According to transition-state theory on ωB97M-V//r2SCAN+rVV10 (no better than guessing on published processes), the initial uptake of dimethylbis(methylcyclopentadienyl)hafnium with no inhibitor on amorphous Si3N4 surface with 4.3 NH2 and 4.3 NH groups per nm², as against an amorphous SiO2 surface with 4.1 OH groups per nm² (P_prec = 10 Pa) (remark: r2SCAN+rVV10 missed its lab check on sticking probabilities; first steps on ideal surfaces, not a film's selectivity; one patch of a glass that a learned potential made; the slab has a lower form; this approach missed its lab check on selectivity) has a log10(R_Si3N4/R_SiO2) for uptake at 150 °C of -8.8, a log10(R_Si3N4/R_SiO2) for uptake at 250 °C of -7.3 and a log10(R_Si3N4/R_SiO2) for uptake at 350 °C of -6.3.